Simulation summary

When paramelaconite (Cu4O3) is calculated with Boltzmann equation in r²SCAN+U, the mean width of the phonons, as a share of their frequency, in r2SCAN+U at 300 K is 1.0 %.

When Fe2GeO5 (Pnnm, no. 58) (temperature: 300) is calculated with Boltzmann equation in r²SCAN+U, the mean width of the phonons, as a share of their frequency, in r2SCAN+U at 300 K is 2.5 % and the share of the lattice thermal conductivity that is tunnelling between modes at 300 K by the Boltzmann equation in r2SCAN+U is 10.28 %.

When Cu3MgFe2O8 (C2/m, no. 12) (temperature: 300) is calculated with Boltzmann equation in r²SCAN+U, the mean width of the phonons, as a share of their frequency, in r2SCAN+U at 300 K is 1.2 % and the share of the lattice thermal conductivity that is tunnelling between modes at 300 K by the Boltzmann equation in r2SCAN+U is 2.39 %.

When Gd3CuO6 (P-1, no. 2) (temperature: 300) is calculated with Boltzmann equation in r²SCAN+U, the mean width of the phonons, as a share of their frequency, in r2SCAN+U at 300 K is 2.6 % and the share of the lattice thermal conductivity that is tunnelling between modes at 300 K by the Boltzmann equation in r2SCAN+U is 12.89 %.